r2SCAN meta-GGA predicts that cubic InPt₄Nd [F4̄3m] has a mean Bader charge (Nd) of 1.70 e, a mean Bader charge (Pt) of -0.60 e and a mean Bader charge (In) of 0.68 e.

r2SCAN meta-GGA predicts that Ca3FeN3 [P63/m] has a mean Bader charge (Ca) of 1.42 e, a mean Bader charge (Fe) of 0.79 e and a mean Bader charge (N) of -1.69 e.

r2SCAN meta-GGA predicts that rhombohedral RuRh₂MgO₆ [R3] has a mean Bader charge (Mg) of 1.76 e, a mean Bader charge (Rh) of 1.37 e, a mean Bader charge (Ru) of 1.83 e and a mean Bader charge (O) of -1.06 e.

r2SCAN+rVV10 predicts that orthorhombic ZrY₂S₅ [Cmcm] has a mean Bader charge (Y) of 2.04 e, a mean Bader charge (Zr) of 2.23 e and a mean Bader charge (S) of -1.26 e.

r2SCAN meta-GGA gives tetragonal Cu₄BaSbAs₂ [P4/mmm] a mean Bader charge (Ba) of 1.34 e, a mean Bader charge (Cu) of 0.12 e, a mean Bader charge (Sb) of -0.11 e and a mean Bader charge (As) of -0.86 e.

r2SCAN meta-GGA predicts that tetragonal Ti₂Zr₂Y [P4/mbm] has a mean Bader charge (Y) of 1.28 e, a mean Bader charge (Zr) of -0.05 e and a mean Bader charge (Ti) of -0.60 e.

r2SCAN meta-GGA predicts that AgZn2 [C2/m] has a mean Bader charge (Ag) of -0.27 e and a mean Bader charge (Zn) of 0.14 e.

r2SCAN meta-GGA predicts that monoclinic PdCuSe [C2/m] has a mean Bader charge (Cu) of 0.33 e, a mean Bader charge (Pd) of -0.01 e and a mean Bader charge (Se) of -0.32 e.